Crystal & Symmetry & Case & Theory & DOS within ~0.4 eV of EF [states/eV per atom] \\
\hline
tetragonal Cu₃AlS₄ & #121 & Te at the S position, 1 in 16 & r2SCAN+D3(BJ)+SOC & 0.604 \\